At the HSE06 level, a substitutional molybdenum impurity at the vanadium site (Mo_V) in VSe (vanadium monoselenide) (Cmcm) (1 of 16 replaced) shows a calculated HOMO-LUMO gap of 1.330 eV, a net spin magnetization integrated over the cell of 1 μ_B and a maximum spin magnetic moment on a single atom of 2.567 μ_B.
At the LDA level, a substitutional calcium impurity at the copper site (Ca_Cu) in stannite-type ZnCu2GeTe4 (1 of 10 replaced) shows a calculated HOMO-LUMO gap of 0.000 eV.
According to WC, a neutral As interstitial in InGa2Al3As6 (Pmm2) (24-atom cell) has a calculated HOMO-LUMO gap of 0.000 eV.
At the r2SCAN level, a neutral I vacancy (next to 1 Mg and 2 V) in a sheet of MgVI4 (36-atom cell) shows a calculated HOMO-LUMO gap of 0.978 eV.
At the HSE06 level, a substitutional tin impurity at the lead site (Sn_Pb) in pyrite-type lead dioxide (1 of 16 replaced) shows a calculated HOMO-LUMO gap of 0.000 eV.
At the rVV10 level, a substitutional bromine impurity at the tellurium site (Br_Te) in ordered GaTe0.25Se0.75 (Pmn21) (1 of 4 replaced) shows a calculated HOMO-LUMO gap of 0.000 eV.
According to optB86b-vdW, Sn2Ge2AsO7 (Cm) (distant dopant pair) (remark: doubtful: the moment doesn't fit the electron count, so bands are partly filled on this k-mesh) has a calculated HOMO-LUMO gap of 0.000 eV.
According to HSE12s, Mo4Cr2S4AsSe7 (Cm) (middle pair) (remark: doubtful: the moment doesn't fit the electron count, so bands are partly filled on this k-mesh) has a calculated HOMO-LUMO gap of 0.000 eV, a net spin magnetization integrated over the cell of 7.502 μ_B and a maximum spin magnetic moment on a single atom of 2.936 μ_B.
According to r2SCAN0, a substitutional bismuth impurity at the iron site (Bi_Fe) in FeLi2Br4 (Cmmm) (1 of 4 replaced) has a calculated HOMO-LUMO gap of 1.311 eV, a net spin magnetization integrated over the cell of 11 μ_B and a maximum spin magnetic moment on a single atom of 3.646 μ_B.
At the HSE06 level, ordered GeS0.4Se0.2Te0.4 (Cm) shows a calculated HOMO-LUMO gap of 0.072 eV.
According to r2SCAN, PbSnSeTe (Pmm2) has a calculated HOMO-LUMO gap of 0.000 eV.
According to r2SCANh, Na substituting for Ba (site 2 of 2) in BaTiO3 (C2221) (1 in 6) has a calculated HOMO-LUMO gap of 1.579 eV, a net spin magnetization integrated over the cell of 1 μ_B and a maximum spin magnetic moment on a single atom of 0.446 μ_B.
At the r2SCAN+rVV10 level, a substitutional platinum impurity at the copper site (Pt_Cu) in CuSiO3 (copper metasilicate) (Pmma) (1 of 6 replaced) (remark: not the ground state; doubtful) shows a calculated HOMO-LUMO gap of 1.094 eV.
At the PBEsol level, a substitutional silicon impurity at the arsenic site (Si_As) in B4PAsSb2 (Pmm2) (1 of 8 replaced) shows a calculated HOMO-LUMO gap of 0.000 eV.
According to LDA, a neutral antimony monovacancy (V_Sb) (next to 1 Al, 2 Ga and 1 In) in AlGa4InSb6 (P2) (24 atoms per supercell) has a calculated HOMO-LUMO gap of 0.000 eV.
At the DD-r2SCANH level, MnTl2NaCl6 (I4/m) shows a calculated HOMO-LUMO gap of 2.419 eV and a maximum spin magnetic moment on a single atom of 3.869 μ_B.
At the HSE06 level, a substitutional germanium impurity at the silicon site (Ge_Si) in PtHfSi (Pnma) (1 of 8 replaced) shows a calculated HOMO-LUMO gap of 0.000 eV.
At the r2SCAN level, a neutral native aluminum interstitial (Al_i) in Al2Ga3In2Sb7 (Imm2) (28 atoms per supercell) shows a calculated HOMO-LUMO gap of 0.000 eV.
According to AM05, BaCo2F6 (P-31m) has a calculated HOMO-LUMO gap of 0.000 eV.
According to r2SCAN+rVV10, a substitutional potassium impurity at the barium site (K_Ba) in Ba2In2O5 (barium indate) (C2/m) (K doping level: 12.5%) has a calculated HOMO-LUMO gap of 0.900 eV.
According to HSE06, a substitutional antimony impurity at the sulfur site (Sb_S) (site 4 of 4) in ZnHg2S2Se (Cm) (1 of 12 replaced) (remark: doubtful: a missing or small moment may come from starting with too little spin, or none) has a calculated HOMO-LUMO gap of 0.000 eV.
At the RS-DDH level, a substitutional aluminum impurity at the tellurium site (Al_Te) in BaH2TeO2F4 (Pmn21) (1 of 4 replaced) shows a calculated HOMO-LUMO gap of 3.808 eV, a net spin magnetization integrated over the cell of 1 μ_B and a maximum spin magnetic moment on a single atom of 0.185 μ_B.
According to PBEsol, a substitutional bismuth impurity at the tellurium site (Bi_Te) (next to 2 Cd, 1 Hg and 1 Zn) in ordered Cd0.25Hg0.25Zn0.5Te (Pm) (1 of 16 replaced) has a calculated HOMO-LUMO gap of 0.000 eV.
According to HSE03, neutral tin on the silicon site (Sn_Si) (site 5 of 7) in Si7GeSn6 (Imm2) (28 atoms per supercell) has a calculated HOMO-LUMO gap of 0.136 eV.
At the r2SCAN level, a substitutional nitrogen impurity at the oxygen site (N_O) (site 7 of 8) in Ru3Ca2O8 (P1) (1 of 16 replaced) shows a calculated HOMO-LUMO gap of 0.199 eV.
At the vdW-DF-cx level, a substitutional potassium impurity at the calcium site (K_Ca) in AuScCaSe3 (P21/m) (1 of 4 replaced) shows a calculated HOMO-LUMO gap of 0.000 eV.
At the HSE06+D3(BJ) level, a substitutional arsenic impurity at the sulfur site (As_S) (site 2 of 3) in ordered PtS0.75SeTe0.25 (P1) (1 of 6 replaced) shows a calculated HOMO-LUMO gap of 0.000 eV.
According to HSE06+D3(BJ), a substitutional arsenic impurity at the selenium site (As_Se) (site 1 of 3) in Sn4ZrS7Se3 (P3m1) (1 of 9 replaced) has a calculated HOMO-LUMO gap of 0.000 eV.
According to HISS, neutral tin on the cadmium site (Sn_Cd) in SnCdSc2O6 (R3) (40 atoms per supercell) has a calculated HOMO-LUMO gap of 2.911 eV.
According to HSE06, ordered Ga0.5Al1.5NP (P3m1) has a calculated HOMO-LUMO gap of 0.051 eV.
At the LDA level, Ge substituting for Al in AgAlS2 (P3m1) (25% Ge) shows a calculated HOMO-LUMO gap of 0.000 eV.
According to DSH, neutral copper in an interstitial position (Cu_i) in FeRaLiF6 (P312) (27 atoms per supercell) has a calculated HOMO-LUMO gap of 0.000 eV, a net spin magnetization integrated over the cell of 14 μ_B and a maximum spin magnetic moment on a single atom of 4.240 μ_B.